First-principles data

monoclinic YSc4AlN6 [No. 10], V_N⁰ center (site 4 of 4), 24-atom simulation cell by HSE06 hybrid DFT => calculated width of the largest electronic gap close to E_F 0.582 eV, calculated E_gap (HOMO-LUMO) 0.000 eV